Q: What does GAM give for a neutral Cu antisite on the Sn site in a sheet of Br6Cu2Sn (36-atom cell)?
A: The M_tot per cell is 1 Bohr magnetons and the largest on-site spin moment is 0.342 Bohr magnetons.